DFT results

tungsten hemicarbide (#162), Sb diffusion via vacancies, W-site substitutional–vacancy pair, vacancy also on the W site | optB86b-vdW on r²SCAN geometries (remark: the same calculation in r2SCAN missed its lab check) | activation energy for diffusion with a frozen-in vacancy concentration: 1.91 eV
ruthenium monoaluminide (#221), Ir diffusion via vacancies, Ru-site substitutional–vacancy pair, vacancy also on the Ru site | r2SCAN meta-GGA (remark: this method missed its lab check) | activation energy for diffusion with a frozen-in vacancy concentration: 2.48 eV
RuSi (Pm-3m), Cd migration by the vacancy mechanism, on Si's site, paired with a vacancy of Si | r2SCAN meta-GGA (remark: this method missed its lab check; may not be converged with the cell's size) | activation energy for diffusion with a frozen-in vacancy concentration: 2.47 eV